Calculated properties

RPBE ΔSCF on r²SCAN+rVV10 geometries gives a surface Cu atom (bonded to 9 Cu, and to Cl and Al of the adsorbate; 0.1 Å above the adsorbate-free surface's top heavy atom; one of 2 alike) beside intact adsorbed AlMeCl2 on bare (111)-oriented copper surface (1.14 nm⁻² coverage) (remark: its lab check passed, but had no case like this) a Cu 2p3/2 binding energy (referenced to the Fermi level, calibrated to one measured line) of 932.70 eV and a Cu 2p3/2 relative binding energy (substrate line set to zero) of -0.11 eV.

r²SCAN ΔSCF on r²SCAN+rVV10 geometries gives a surface Cu atom (bonded to O, and to N of the adsorbate; 0.6 Å below the adsorbate-free surface's top heavy atom) beside intact adsorbed aniline on clean Cu2O(111) (0.81 nm⁻² coverage) (remark: its lab check passed, but had no case like this; another termination may be more stable; the surface is metastable, as it has a lower form; includes a rearrangement of the slab; its calibration, in a metal, may not carry over; less sure for a transition metal in a compound) a Cu 2p3/2 BE (vs. E_vac of the adsorbate-free surface, one-point calibration to experiment) of 937.86 eV.